Simulation summary

| Formula | Symmetry | Functional | Volume [Å³ per atom] |
|---|---|---|---|
| Ba2Ru3O8 | C2/m, monoclinic | PET-OMat-S (machine-learned potential) | 15.3 |